Computed values

We ran r2SCAN meta-GGA on a Bi1 C1 Ti3(010) slab (space group Cmcm) and found that its surface energy is 1.1 J/m2.
We ran G0W0 from r²SCAN on Ge2 N3 Na1 (space group Cmc2<sub>1</sub>) (start: r²SCAN) and found that its least direct gap by G0W0 from r2SCAN is 4.55 eV and its excess of the least direct gap over the band gap by G0W0 from r2SCAN is 0.16 eV.
We ran the study of adsorption in BEEF-vdW (on RPBE's structures) on a Cu2 Pd1 Ti2(110) slab (space group P4/nmm) and found that its spread of the adsorption energy of CO over BEEF-vdW's ensemble is 0.33 eV.
We ran r2SCAN meta-GGA on S in an interstitial position in Ge1 Si3 Ti2 (space group Pmmn) and found that its volume that one added S atom takes up is 28.8 Å³ and its change of the cell's net moment with one S atom added is 0.00 μB.
When N2 Nb1 Sc1 (space group P6<sub>3</sub>/mmc) is calculated with r²SCAN, with the LDA for the positron, the positron lifetime in the perfect crystal is 111 ps.
When dilute-limit Zr incorporation in B3 Nb2 (space group Cmcm) is calculated with r2SCAN meta-GGA, the heat of solution of Zr is -2.07 eV, the heat of solution of Zr at saturation is 0.17 eV and the change of volume by one atom of Zr is 2.9 Å³.
We ran r2SCAN meta-GGA on FeB-type TiSi (space group Pnma) and found that its resistivity times mean free path is 31.5 10⁻¹⁶ Ω m², its resistivity times mean free path, along the best axis is 29.9 10⁻¹⁶ Ω m², its resistivity times mean free path, along the worst axis is 32.4 10⁻¹⁶ Ω m² and its spin polarisation of the current, negative for the minority spin is 0.00 %.
We ran HSE06 hybrid DFT on Fe4 O16 Rh3 V1 Zn4 (space group C2/m) and found that its formation energy is -1.6 eV/atom.